DFT results

formula; system; theory; Nb-N Wiberg bond order (bond to the leaving group); intrinsic atomic orbital charge on the central Nb [e]; intrinsic atomic orbital charge on the leaving N [e]
third transition state in the aqueous cleavage of the Nb-N bond of NbO(OH)2-NHNbO(OH)2 (a cluster model of the oxidised surface of a nitride of Nb) by H3PO4; "3 further explicit waters, etchant at 1 mol/L, a path on which the metal first binds the new group; at this point: Nb-N breaks"; ωB97M-V/SMD//B3LYP-D4; 0.08; 1.84; -0.91